DFT results

formula  symmetry  system  functional  remark  result
cubic Ti4Co3IrP4  P-43m  on the lattice of Ti4Co3IrAs4  GW (G0W0@HSE06)  -  strong-absorption onset (α = 10 μm⁻¹) 2.807 eV; reflectivity at 589 nm 40.32 %; index of refraction at 589 nm 4.479; imaginary refractive index (589 nm) 0.001; index of refraction at 193 nm 1.978; imaginary refractive index (193 nm) 2.076
tetragonal Fe6CoMn2Ni3  P4mm  -  PBEsol  doubtful  net spin moment 1.05 μB per atom
trigonal TiPt2SSe5  P3m1  +3% biaxial strain in the (0001) plane  rev-vdW-DF2  -  density of states within about 0.2 eV of the Fermi energy 0.312 states/eV per atom; E_strain 17.02 meV atom⁻¹; half-trace of the in-plane stress tensor (compression negative) 4.353 GPa
CoNi12Li3  P4/mmm  -  PBEsol  -  V/N 10.4 Å³ per atom